trigonal Li1 Na1 Te2 Zn1 (space group P3m1, No. 156), +1.5% biaxial strain in the (0001) plane; HSE06; m_e* 0.14 m_e